{"compound": "monoclinic Cu₅In₂Al₃O₁₀", "space_group": "No. 12", "method": "r²SCAN", "formation energy [eV/atom]": -1.86}
{"compound": "monoclinic Ba₆Hf₃O₁₀(O₂)₂", "space_group": "No. 15", "method": "r2SCAN+rVV10", "formation energy [eV/atom]": -3.24}
{"compound": "Mg24CrV5O30", "space_group": "C2/m", "method": "r2SCAN+U", "formation energy [eV/atom]": -2.83}
{"compound": "monoclinic SnAs", "space_group": "No. 12", "method": "r2SCAN+rVV10", "formation energy [eV/atom]": -0.08}
{"compound": "hexagonal Ti₂AlN", "space_group": "No. 194", "method": "r²SCAN", "formation energy [eV/atom]": -1.29}
{"compound": "cubic ScRu₂", "space_group": "No. 227", "method": "r²SCAN", "formation energy [eV/atom]": -0.36}
{"compound": "Zr3Tl2B4", "space_group": "R-3m", "method": "r²SCAN", "formation energy [eV/atom]": -0.59}
{"compound": "RbCd2AlTe4", "space_group": "I-42m", "method": "r2SCAN+rVV10", "formation energy [eV/atom]": -0.64}
{"compound": "tetragonal NaPt₄Si₃", "space_group": "No. 123", "method": "r²SCAN", "formation energy [eV/atom]": -0.72}
{"compound": "trigonal Pd₅Pb", "space_group": "No. 164", "method": "r²SCAN", "formation energy [eV/atom]": -0.20}
{"compound": "orthorhombic BaGe₄O₉", "space_group": "No. 30", "method": "r²SCAN", "formation energy [eV/atom]": -2.06}
{"compound": "monoclinic ScZr₂C₃", "space_group": "No. 12", "method": "r²SCAN", "formation energy [eV/atom]": -0.79}
{"compound": "tetragonal Ta₈InTe", "space_group": "No. 107", "method": "r2SCAN+rVV10", "formation energy [eV/atom]": -0.03}
{"compound": "La5NSe4", "space_group": "P-1", "method": "r²SCAN", "formation energy [eV/atom]": -2.08}
{"compound": "NiIr11PtCdSn12Bi2", "space_group": "P3m1", "method": "r²SCAN", "formation energy [eV/atom]": -0.22}
{"compound": "TlCa3InTe4", "space_group": "P4/nmm", "method": "r²SCAN", "formation energy [eV/atom]": -1.32}
{"compound": "orthorhombic CuPS", "space_group": "No. 62", "method": "r²SCAN", "formation energy [eV/atom]": -0.30}
{"compound": "trigonal Lu₃Hf₂TiC₄", "space_group": "No. 164", "method": "r²SCAN", "formation energy [eV/atom]": -0.73}
{"compound": "LiGdMg2(BF4)8", "space_group": "P-1", "method": "r2SCAN+rVV10", "formation energy [eV/atom]": -3.32}
{"compound": "monoclinic MgNiIr₅CdB₂", "space_group": "No. 10", "method": "HSE", "formation energy [eV/atom]": -0.33}
{"compound": "rhombohedral Bi₂₄O₃₂(BO₄)(BO₃)", "space_group": "No. 146", "method": "r²SCAN", "formation energy [eV/atom]": -1.38}
{"compound": "hexagonal PtIn", "space_group": "No. 194", "method": "r²SCAN", "formation energy [eV/atom]": -0.63}
{"compound": "AlTi36N40", "space_group": "P4", "method": "r²SCAN", "formation energy [eV/atom]": -1.88}
{"compound": "monoclinic CsCu₂Al₃O₆", "space_group": "No. 11", "method": "r²SCAN", "formation energy [eV/atom]": -2.37}